film of InGaSb2 (112) (P-4m2) [zincblende (110)] on ZrSiO4 (110) (I41/amd) / r2SCAN+rVV10 / W_sep: 0.43 J/m^2 / minimum interfacial distance: 2.06 Å / interfacial dipole: 0.02 eV